Computed values

At the optB88-vdW//rev-vdW-DF2 level, cyclo-C(CH₂CH₃)(SiCl)CHCHCHCH/CoSi₂(110) (Co/Si termination) (remark: the same calculation in rev-vdW-DF2 missed its lab check) shows a formation energy (gas-phase reference states: CH₄, SiH₄, HCl, H₂) of 4.56 eV.

At the r2SCAN+rVV10//rev-vdW-DF2 level, NH₂NH adsorbed on Ru(0001) with a precoverage of 9.8 CO nm⁻² (A = 1.02 nm²) (remark: the same calculation in rev-vdW-DF2 missed its lab check on clean surfaces) shows an energy of formation from NH₃(g) and H₂(g) of -0.35 eV and an adsorption energy difference from the bare surface (positive if weaker) of -0.40 eV.

According to r2SCAN meta-GGA, substitutional In on an Si site near the amorphous SiO₂/amorphous InGaZnO₄ interface (5.5 Å into the amorphous SiO2 from interface 1, at a site bonded to 4 O, Fermi level at the VBM of amorphous InGaZnO4, against tetragonal In and Si) (remark: one site in one model; not checked against measurements) has a formation energy (q = 0) of 7.79 eV and a formation energy (q = -1) of 8.01 eV.

At the HSE06 hybrid DFT level, F_i point defect near the interface of a-HfO₂ on a-InGaZn₄O₇ (1.9 Å into the amorphous HfO2 from interface 1, bonded to 3 Hf at charge +1, bonded to 4 Hf at charge -1, Fermi level at the VBM of amorphous InGaZn4O7, against F2 molecules) (remark: one site in one model; not checked against measurements) shows a formation energy (q = -1) of -0.34 eV.

At the RPBE//rev-vdW-DF2 level, Al(CH₃CH(CH₂)CH₃)2Cp on the Al-terminated NiAl(100) surface (remark: the same calculation in rev-vdW-DF2 missed its lab check; a bond is so stretched that an adsorbate may be little more than its pieces; an adsorbate's ring lies on the surface, and has nearly left its metal) shows an E_form vs. Al(CH₃CH(CH₂)CH₃)2Cp(g) of -0.83 eV and a formation energy with Al(s), CH₄(g) and H₂(g) as reference states of 12.03 eV.

At the RPBE//rev-vdW-DF2 level, Ir(cod)Cp adsorbed on Ir(211) precovered with 1.6 (Cp) per nm² (1.82 nm² cell, cod: 1,5-cyclooctadiene) (remark: the same calculation in rev-vdW-DF2 missed its lab check on clean surfaces) shows a formation energy (against Ir(cod)Cp(g)) of 0.14 eV and an adsorption energy difference from the bare surface (positive if weaker) of 1.42 eV.

According to HSE06 hybrid DFT, V_O defect in amorphous SnO₂ (site-averaged (3 sites, 2 Sn per O site), EF = CBM, vs ½O₂) (remark: a learned potential made the glass; not checked against measurements; some of its traps are shallow in r2SCAN, and may ionise in a larger cell; at some sites another trap is over 1 eV lower) has a defect formation energy, q = 0 of 2.07 eV.

According to r2SCAN+rVV10//rev-vdW-DF2, the CHCHCCHCHC/Rh(100) adsorption system (remark: the same calculation in rev-vdW-DF2 missed its lab check) has an energy of formation from CH₄(g) and H₂(g) of 5.60 eV.